DFT results

crystal & symmetry & system & theory & result \\
\hline
Sr2Sc2O5 & P4/mmm & - & r2SCAN & mean atomic volume 14.4 Å3/atom \\
full-Heusler MnCo$_2$Si & - & (111) biaxial strain, ε = -2% & PET-OMat-S (machine-learned potential) & E(ε) − E(0) 13.37 meV/atom; half-trace of the in-plane stress tensor (compression negative) -9.796 GPa \\